Computed values

At the RPBE level, atomic F adsorbed on bare CoSi2(111), ending in a Si-Co-Si trilayer (coverage 0.91 per nm²) shows a shortest F_ads–Si_surf bond distance of 1.64 angstrom.
According to harmonic transition-state theory on r²SCAN+rVV10//rev-vdW-DF2, Ir(CH2CHCH2)(CO)* → Ir(CH2CHCH2)* + CO* over the Si-terminated (011) facet of IrSi (b < a < c) (remark: the same calculation in rev-vdW-DF2 missed its lab check on barriers; the barrier may be too low, as DFT didn't follow the whole path) has a log10(kf/s⁻¹) at 200 °C of 3.5, a log10(kf/s⁻¹) at 300 °C of 5.2, a log10(kf/s⁻¹) at 400 °C of 6.3 and a log10(k_rev/s⁻¹) at 300 °C, per site at unit coverages of 7.6.
At the r²SCAN+rVV10 level, an inhibitor layer of trimethylamine (bound by NMe3 → C3H8N* + ½ H2) on clean TiN(100) surface (1.78 nm² surface unit cell) (remark: this method missed its lab check on layers' densities and losses; its electronic state is in doubt; this layer may not form) shows a θ_sat, until sites run out or further molecules gain over 0.5 eV less than the first of 2.8 molecules per nm².
According to r²SCAN+rVV10, an O atom (in C5H9O2; bonded to C, and to Hf of the surface; one of 2 alike) of reacted tBuCOOH (split into C5H9O2 (on Hf) and H (on O)) on hydroxylated monoclinic HfO2(-111), with 2.3 terminal OH and 2.3 bridging OH per nm² (coverage 0.76 per nm²) (remark: other products may be lower) has an internuclear distance of the oxygen-carbon bond of 1.25 angstrom, a d(O–Hf_surf) of 2.20 angstrom and a height z (z = 0 at the top heavy atom of the adsorbate-free surface) of 0.3 angstrom.
At the PBE0-D3(BJ)//ωB97X-D3(BJ) level, the reaction SiBrI3(g) + e⁻ → SiBrI2(g) + I⁻(g) (remark: not checked against measurements) shows a thermochemical reaction threshold ΔE(0 K) of -0.15 eV.
At the RPBE level, Ta in Im-3m (strained along the (110) plane normal, no lateral cell relaxation) (remark: past the first instability in r2SCAN) shows a σ_true (tension, ε = 27%) of 32.2 GPa, a σ_true (tension, ε = 30%) of 32.6 GPa, a σ_true (tension, ε = 33%) of 32.6 GPa, a σ_true (tension, ε = 36%) of 32.3 GPa and a σ_true (tension, ε = 39%) of 31.6 GPa.
At the ωB97M-V//r²SCAN+rVV10 level, the reaction O-H* + Mo(NtBu)2(NMe2)2 → O-Mo(NtBu)2(NMe2)* + HNMe2 (Mo(NtBu)2(NMe2)2 = bis(tert-butylimido)bis(dimethylamido)molybdenum) at a full inhibitor layer of acetylacetone (enol) (bound by Hacac + OH* → C5H7O2* + H2O; 3.6 per nm²), less one molecule per cell, on amorphous Al2O3 with 7.2 OH per nm² (1.11 nm² cell) (remark: not checked against measurements; a lower path may exist; crowded by its periodic images; one patch of a glass that a learned potential made; the slab has a lower form) shows an activation barrier from the adsorbed state of 2.02 eV.
At the B3LYP-D4/C-PCM level, the second transition state in the aqueous cleavage of the Si-C bond of SiF3-CH3 (a cluster model of a low-k organosilicate) by HF2⁻ (6 further explicit waters, etchant at 1 mol/L, associative path; at this point: Si-F forms and H transfer) shows an internuclear distance of the scissile Si–C bond to the leaving group of 1.870 angstrom, an imaginary frequency (absolute value) of 109 cm-1, a forming Si–F bond distance of 2.441 angstrom and an angle of the bond being formed to the leaving-group bond of 179 deg.
At the r²SCAN with HSE06 band edges level, substitutional vanadium on the yttrium site in cubic Y2O3 in Ia-3 (Wyckoff position 24d, 6-fold coordinated by O, mean distance 2.28 Å, chemical potentials at the lowest formation energy: Δμ(V) = -0.05 eV, Δμ(Y) = -2.87 eV (referenced to the elements)) (remark: not checked against measurements) shows a formation energy at the VBM for charge state +2 of -4.09 eV, a formation energy at the VBM for charge state +1 of -1.82 eV, a formation energy at the VBM for charge state 0 of 1.11 eV, a formation energy at the VBM for charge state -1 of 5.50 eV, a formation energy at the VBM for charge state -2 of 11.29 eV and a formation energy at the VBM for charge state -3 of 17.39 eV.
According to ωB97M-V//ωB97X-D3(BJ), the gas-phase ion-pair formation e⁻ + Te(vinyl)2 → Te(vinyl)⁻ + C2H3⁺ + e⁻ (remark: not checked against measurements) has a thermochemical reaction threshold ΔE(0 K) of 9.13 eV.
According to HSE06-D3(BJ)//r²SCAN+rVV10, the ligand transfer F* + Hhfac → hfac* + HF, which hands hfac to a top Al atom (originally bonded to 5 F) on five-coordinate site of α-AlF3(01-12) (surface unit cell of 1.92 nm²) (remark: not checked against measurements) has an E_ads before reaction (negative = bound) of -1.58 eV and a reaction energy from the separated reactants to the separated products of -0.94 eV.
At the scalar-relativistic LDA level, a neutral As atom interacting with a neutral Kr atom in vacuum (lowest potential curve found, separated-atom asymptote set to zero) (remark: not checked against measurements) shows an E_int at R = 0.7 Å of 596.1 eV, an E_int at R = 0.8 Å of 353.3 eV, an E_int at R = 0.9 Å of 222.5 eV, an E_int at R = 1 Å of 146.0 eV, an E_int at R = 1.1 Å of 97.71 eV and an E_int at R = 1.2 Å of 65.79 eV.
According to ωB97M-V//PBE0-D3(BJ), the gas-phase reaction S(OtBu)2 → S(OH)(OtBu) + Me2C=CH2 (remark: not checked against measurements) has a reaction enthalpy ΔHr at T = 298 K of 76.8 kJ/mol, a reaction free energy at 298 K and 1 bar of 19 kJ/mol, a reaction free energy at 500 K and 1 bar of -22 kJ/mol and a reaction free energy at 700 K and 1 bar of -63 kJ/mol.
At the r²SCAN+rVV10 level, Ti4/Ru(0001) (non-reacted adsorption configuration) (remark: this method missed its lab check) shows an energy of the heaped or upright form less the flat-lying form of 3.48 eV.
At the B2GP-PLYP-D3(BJ)//ωB97X-D3(BJ) level, the appearance of H⁺ from gaseous MoH(CO)4 under electron impact (co-products: Mo(CO)4 + 2 e⁻) (remark: not checked against measurements) shows a thermochemical reaction threshold ΔE(0 K) of 15.08 eV.
At the PBE0-D3(BJ)//ωB97X-D3(BJ) level, the gas-phase ion-pair process e⁻ + Sn(NH2)3 → Sn(NH2)2⁺ + NH2⁻ + e⁻ (remark: not checked against measurements) shows a thermochemical reaction threshold ΔE(0 K) of 9.08 eV.